## InGaZnO<sub>4</sub> quenched into the amorphous state at 3 K ps⁻¹, O vacancy with one H 4.1 Å away (charge 0; as H on metal; the missing O was bonded to 1 In, 1 Ga and 1 Zn; the metals nearest to the vacant site are In at 2.2 Å, Zn at 2.3 Å, In at 2.5 Å, Zn at 2.5 Å and Zn at 3.2 Å)
HSE06 results
remark: not checked against measurements; a learned potential made the glass; the structure isn't a minimum in HSE06; it may ionize in a larger cell
energy relative to the average of the states with one more and one fewer electron (positive means this form is never stable): 1.97 eV